* RhWTi<sub>2</sub> (P4/mmm, tetragonal): HSE06 elastic Debye temperature θ<sub>D</sub> 376.8 K
* Al<sub>2</sub>CS (P-4m2, tetragonal): PBEsol elastic Debye temperature θ<sub>D</sub> 666.5 K
* SnSi<sub>7</sub> (Cmm2, orthorhombic): PBEsol elastic Debye temperature θ<sub>D</sub> 423.2 K
* Al<sub>2</sub>GaAs<sub>3</sub> (Immm, orthorhombic): r²SCAN elastic Debye temperature θ<sub>D</sub> 312.6 K
* Mg3Nb2O8 (C2/m): PBEsol elastic Debye temperature θ<sub>D</sub> 521.6 K
* Au<sub>3</sub>Li<sub>3</sub>H<sub>4</sub>F<sub>2</sub> (Cm, monoclinic): SevenNet-l3i5+D3(BJ) (machine-learned potential) elastic Debye temperature θ<sub>D</sub> 159.0 K
* SnAgCuBaS<sub>3</sub>Se (P1, triclinic): PET-MAD-S 1.6 (machine-learned potential) elastic Debye temperature θ<sub>D</sub> 209.0 K
* Ag<sub>2</sub>Sr<sub>2</sub>S<sub>2</sub>Se (C2/m, monoclinic): PBEsol elastic Debye temperature θ<sub>D</sub> 246.6 K
* PtWTaTi (P4mm, tetragonal): PBEsol elastic Debye temperature θ<sub>D</sub> 280.1 K
* AlWMoTi (P4mm, tetragonal): PBEsol elastic Debye temperature θ<sub>D</sub> 423.2 K
* Na4BaP2 (R-3m): WC elastic Debye temperature θ<sub>D</sub> 296.5 K
* CdScSe2 (R-3m): HSE06 elastic Debye temperature θ<sub>D</sub> 235.5 K